Simulation summary

Tl2C6S (space group P-3m1) by r2SCAN+rVV10 -> volume per atom 17.7 Å3/atom
gold uranium oxide (AuUO4) (space group P21/c) by DFT-r2SCAN -> volume per atom 14.4 Å3/atom
Rb3AsSe4 (space group I-43m) by r2SCAN+rVV10 -> volume per atom 34.0 Å3/atom
CoGeF8 (space group Imm2) by DFT-r2SCAN -> volume per atom 11.5 Å3/atom
LaRhPtGeSi (space group P4/nmm) by DFT-r2SCAN -> volume per atom 18.4 Å3/atom
GeAs2Te4 (space group R-3m) by vdW-DF3-opt2 -> volume per atom 27.7 Å3/atom
TaFeCo2 (space group P4/mmm) by DFT-r2SCAN -> volume per atom 13.0 Å3/atom
aluminum hafnium sulfide (Al2HfS4) (space group P3m1) by r2SCAN+rVV10 -> volume per atom 22.3 Å3/atom